## Ba₂ZnH₆ (Fm3̄m)
r²SCAN shifted to the HSE06 gap results
refractive index n (λ → ∞): 2.18
clamped-ion dielectric permittivity ε(∞): 4.76
refractive index at 589 nm: 2.31
Abbe no.: 11
E_onset (direct absorption, α = 1/μm): 2.88 eV
calculated onset energy in excess of the band gap Eg: 0.11 eV

## Cr(NH₃)₂HP₂O₇·3H₂O (P1̄)
r²SCAN+U+rVV10 results
average atomic basin volume of nitrogen from Bader analysis: 14.4 Å3
average atomic basin volume of hydrogen from Bader analysis: 2.3 Å3
average atomic basin volume of chromium from Bader analysis: 7.9 Å3
average atomic basin volume of phosphorus from Bader analysis: 2.9 Å3
average atomic basin volume of oxygen from Bader analysis: 16.8 Å3

## Y₄Au₃Si (Pmm2)
DFT (r2SCAN) results
energy width ΔE of the hyperbolic window: 0.00 eV
average imaginary part of the interband relative permittivity (800–2500 nm): 32

## Zr₂Ni₄InAl (P3̄m1)
DFT (r2SCAN) results
modulus of rigidity (G): 62.9 GPa
elastic modulus (E): 166 GPa
Poisson ratio: 0.32
density: 7.63 g/cm³
bulk modulus B: 154 GPa
universal elastic anisotropy (AU): 0.05